DFT results

- Ba2F5 in Ibam: PET-MAD-S 1.6 (machine-learned potential) VRH shear modulus G 21.04 GPa, Young's modulus (Voigt–Reuss–Hill average) 56.10 GPa, νH 0.333, longitudinal sound velocity vl (polycrystalline) 4.027 km s⁻¹, polycrystalline transverse sound velocity 2.015 km s⁻¹, elastic Debye temperature θD 262.1 K
- HfTaW2Si2 in Fmm2: MACE-MPA-0 (machine-learned potential) VRH shear modulus G 107.3 GPa, Young's modulus (Voigt–Reuss–Hill average) 280.8 GPa, νH 0.309, longitudinal sound velocity vl (polycrystalline) 5.281 km s⁻¹, polycrystalline transverse sound velocity 2.776 km s⁻¹, elastic Debye temperature θD 370.1 K